1. WO3 (space group No. 9): HSE06, of the electrons alone, at long wavelengths index of refraction (n) 1.993, refractive index anisotropy (Δn) 0.025; vs observed: WO3 (P21/c): refractive index = 2.5 (single crystal, 298 K, mean of principal indices, modified Chaulnes method), size of the birefringence = 0.42 (single crystal, 298 K, maximum birefringence, modified Chaulnes method)
2. K3Y2V3O12 (space group No. 230): r2SCAN, of the electrons alone, at long wavelengths index of refraction (n) 1.853, refractive index anisotropy (Δn) 0.000
3. La2TeF4 (space group No. 166): r2SCAN, of the electrons alone, at long wavelengths index of refraction (n) 2.157, refractive index anisotropy (Δn) 0.135
4. carbon nitride imide (C2HN3): r2SCAN, of the electrons alone, at long wavelengths index of refraction (n) 2.133, refractive index anisotropy (Δn) 0.065